Rb4ScCr2F12 in No. 109; a study of an altermagnet's splitting in HSE06 (with r²SCAN+U's k-mesh correction) (remark: from a coarse k-mesh); average altermagnetic spin splitting (HSE06) 0.076 eV
K3CoF6 (potassium hexafluorocobaltate(III)) in No. 14; a test of r²SCAN+U's magnetic order (no splitting calculated); average altermagnetic spin splitting (HSE06) 0.000 eV
CuFeO(PO4) in No. 62; a study of an altermagnet's splitting in HSE06 (with r²SCAN's k-mesh correction) (remark: from a coarse k-mesh); average altermagnetic spin splitting (HSE06) 0.019 eV
CsVBr3 in No. 194; a test of r²SCAN+U+rVV10's magnetic order (no splitting calculated); average altermagnetic spin splitting (HSE06) 0.000 eV
Ni2CrO5 in No. 141; a study of an altermagnet's splitting in HSE06 (with r²SCAN+U+rVV10's k-mesh correction) (remark: from a coarse k-mesh); average altermagnetic spin splitting (HSE06) 0.071 eV
FeOsO4 in No. 13; a test of r²SCAN+U's magnetic order (no splitting calculated); average altermagnetic spin splitting (HSE06) 0.000 eV
stannite-type copper cobalt germanium sulfide; a test of r²SCAN's magnetic order (no splitting calculated); average altermagnetic spin splitting (HSE06) 0.000 eV
Ni2MnF6 in No. 113; a study of an altermagnet's splitting in HSE06 (with r²SCAN+U's k-mesh correction); average altermagnetic spin splitting (HSE06) 0.057 eV
Tl2CuMnFeTe4 in No. 93; a study of an altermagnet's splitting in HSE06 (with r²SCAN+rVV10's k-mesh correction) (remark: from a coarse k-mesh); average altermagnetic spin splitting (HSE06) 0.025 eV
Ba3SrFe4O10 in C2; a study of an altermagnet's splitting in HSE06 (with r²SCAN's k-mesh correction) (remark: from a coarse k-mesh); average altermagnetic spin splitting (HSE06) 0.037 eV
MnSiN2 (manganese silicon nitride) in No. 33; a study of an altermagnet's splitting in HSE06 (with r²SCAN's k-mesh correction) (remark: from a coarse k-mesh); average altermagnetic spin splitting (HSE06) 0.030 eV
Fe2GeO4F in No. 15; a study of an altermagnet's splitting in HSE06 (with r²SCAN+U's k-mesh correction) (remark: from a coarse k-mesh); average altermagnetic spin splitting (HSE06) 0.213 eV
CoFeVO5 in No. 62; a study of an altermagnet's splitting in HSE06 (with r²SCAN+U's k-mesh correction) (remark: from a coarse k-mesh); average altermagnetic spin splitting (HSE06) 0.020 eV
chromium vanadate-III; a study of an altermagnet's splitting in HSE06 (with r²SCAN+U's k-mesh correction); average altermagnetic spin splitting (HSE06) 0.025 eV
Li3MnAgAs2 in No. 24; a study of an altermagnet's splitting in HSE06 (with r²SCAN's k-mesh correction) (remark: from a coarse k-mesh); average altermagnetic spin splitting (HSE06) 0.044 eV
MnCrVS3 in No. 9; a study of an altermagnet's splitting in HSE06 (with r²SCAN's k-mesh correction) (remark: from a coarse k-mesh); average altermagnetic spin splitting (HSE06) 0.080 eV
FeVO(PO4) in C2/c; a test of r²SCAN+U's magnetic order (no splitting calculated); average altermagnetic spin splitting (HSE06) 0.000 eV
Cu2ThO4 in No. 88; a study of an altermagnet's splitting in HSE06 (with r²SCAN's k-mesh correction); average altermagnetic spin splitting (HSE06) 0.055 eV
FeCl2 in Cmc21; a test of r²SCAN+U+rVV10's magnetic order (no splitting calculated); average altermagnetic spin splitting (HSE06) 0.000 eV
Cs2Bi2MnS5 in No. 62; a test of r²SCAN+rVV10's magnetic order (no splitting calculated); average altermagnetic spin splitting (HSE06) 0.000 eV
MnO2 (manganese dioxide) in No. 87; a study of an altermagnet's splitting in HSE06 (with r²SCAN's k-mesh correction); average altermagnetic spin splitting (HSE06) 0.083 eV
CuSO4·H2O in No. 15; a test of r²SCAN+rVV10's magnetic order (no splitting calculated); average altermagnetic spin splitting (HSE06) 0.000 eV
CrOsO4 in No. 30; a study of an altermagnet's splitting in HSE06 (with r²SCAN+U's k-mesh correction); average altermagnetic spin splitting (HSE06) 0.038 eV
LiMn2F6 in No. 102; a test of r²SCAN+U's magnetic order (no splitting calculated); average altermagnetic spin splitting (HSE06) 0.000 eV
Cs2AgHgCl6 in No. 136; a test of r²SCAN+rVV10's magnetic order (no splitting calculated); average altermagnetic spin splitting (HSE06) 0.000 eV
ScCrN2 in No. 12; a test of r²SCAN+rVV10's magnetic order (no splitting calculated); average altermagnetic spin splitting (HSE06) 0.000 eV
CoB2O4 (cobalt metaborate) in No. 7; a test of r²SCAN+U's magnetic order (no splitting calculated); average altermagnetic spin splitting (HSE06) 0.000 eV
CuMnSeI in I212121; a study of an altermagnet's splitting in HSE06 (with r²SCAN's k-mesh correction) (remark: from a coarse k-mesh); average altermagnetic spin splitting (HSE06) 0.091 eV
Mn2CoH7 in No. 166; a test of r²SCAN's magnetic order (no splitting calculated); average altermagnetic spin splitting (HSE06) 0.000 eV
LiFeF4 in No. 109; a study of an altermagnet's splitting in HSE06 (with r²SCAN's k-mesh correction); average altermagnetic spin splitting (HSE06) 0.063 eV
double perovskite Sr2GdRuO6; a study of an altermagnet's splitting in HSE06 (with r²SCAN's k-mesh correction); average altermagnetic spin splitting (HSE06) 0.018 eV
double perovskite Sr2ScReO6; a test of r²SCAN's magnetic order (no splitting calculated); average altermagnetic spin splitting (HSE06) 0.000 eV